Calculated properties

| Crystal | Case | Theory | Local p-channel spin population (PAW-sphere projection) [electrons] |
|---|---|---|---|
| monoclinic hafnia | Tc-on-Hf substitution, charge -2, spin 1/2, about C1 symmetry, nucleus: O with 3 Hf at 2.08 to 2.12 Å, 2.66 Å from the atom with the most spin | DFT-HSE06 | 0.025 |